Compound  Case  Theory  Remark  Smallest-magnitude principal value of the ²⁷Al hyperfine tensor [MHz]  Intermediate-magnitude principal value of the ²⁷Al hyperfine tensor [MHz]  Largest-magnitude principal value of the ²⁷Al hyperfine tensor [MHz]
2H-aluminum nitride  Ge_Al-V_Al associate, charge -1, spin 1/2, about Cs symmetry, nucleus: Al with 4 N at 1.87 to 1.91 Å, 1.87 Å from the atom with the most spin  HSE06  the isotropic part lacks core polarization  -26.8  -29.6  -30.1